Simulation summary

GaAs(110), with one OH on each top Ga and one H on each top As, etch step *Ga + *OH + HCl(g) → *Ga-Cl + H2O(g) (HCl turning OH into H2O), 1.35 nm² cell
functional: transition-state theory on RPBE//r2SCAN+rVV10
remark: not checked against measurements; a higher saddle may lie on the way; the saddle covers only a later part of the step; the surface is metastable, as it has a lower form
log10 of the rate constant for crossing the barrier from the initial state, in s⁻¹, at 25 °C: 8.1
log10 of the rate constant for crossing the barrier from the initial state, in s⁻¹, at 250 °C: 10.1

monoclinic hafnium dioxide, F<sub>O</sub>–Ti<sub>Hf</sub>, charge 0, spin 1/2, on the O site with 3 Hf at a mean 2.08 Å, about C1 symmetry, nucleus: O with 1 Ti at 2.10 Å and 3 Hf at 2.13 to 2.23 Å, 2.1 Å from the atom with the most spin
functional: r2SCAN on HSE06 geometries
remark: in a test radical the isotropic part was over 25% off the all-electron value
¹⁷O isotropic hyperfine coupling constant: -0.09 MHz
axial component of the ¹⁷O hyperfine tensor, (A∥ − A<sub>iso</sub>)/2: -2.16 MHz